HSEsol predicts that Ba2MgZnGe2 (space group C2/m) (remark: doubtful: it includes the strain energy of another functional's geometry) has a mixing energy relative to BaZnGe and BaMgGe in the P63/mmc structure of 13.46 meV per atom.